- NH4⁺-assisted Mo–O cleavage by aqueous HF2⁻ in the MoO2(OH)-OMoO2OH model of MoO3, 3 further explicit waters, etchant at 1 mol/L, its parts already together, a path on which the metal first binds the new group: r2SCAN-D4/SMD//B3LYP-D4 (remark: this method missed its lab check; in ωB97M-V/SMD it lies below a neighboring minimum, so is no barrier from that side; includes the metal's uptake of water; the metal may hold too few waters; forms with a further bridge, which can be much lower, were left out) free energy at 25 °C of the transition state TS2 for Mo–O cleavage with 2-fold H transfer relative to the reactants at infinite separation -11.8 kJ mol⁻¹
- Ba-doped polar orthorhombic ZrO2 (Pca2₁) with Ba on 6.25% of cation sites and charge-compensating vacancies on 3.12% of O sites, (001) film at -2% biaxial strain, one quasi-random Zr30Ba2O62 cell, single domain, axis 1 the long one and 3 along the polarization as counted from fluorite: DFT (r2SCAN) (remark: not checked against measurements; functionals disagree widely) e33 -0.87 C m⁻²
- reaction Mo(C6H6)(CO)3(g) + e⁻ → Mo(CO)3⁻(g) + C6H6(g): r2SCAN-D4//ωB97X-D3(BJ) (remark: not checked against measurements) thermochemical threshold at 0 K 1.14 eV
- the reaction Ru(acac)(CO)* → Ru(CO)* + acac* on Ru(0001), acac: acetylacetonate: harmonic transition-state theory on RPBE//rev-vdW-DF2 (remark: DFT didn't follow the whole path) decadic logarithm of the forward rate coefficient in s⁻¹ at 200 °C -6.6, decadic logarithm of the forward rate coefficient in s⁻¹ at 300 °C -3.5, decadic logarithm of the forward rate coefficient in s⁻¹ at 400 °C -1.3, log10 of the backward rate constant in site⁻¹ s⁻¹ at 300 °C and unit coverages 5.6